- monoclinic Fe3 Ni1 Pt2 [C2/m]: DFT-PBEsol minimum first-shell distance around Ni 2.543 angstrom, longest center-to-vertex distance in the Ni coordination polyhedron 2.641 angstrom